r2SCAN predicts that calcium tin fluoride (CaSn₂F₁₁) [Ibam, orthorhombic] has a hole effective mass along c of 1.4 m₀, a b-axis hole effective mass of 4.8 m₀ and an a-axis hole mass mh,a of 22 m₀.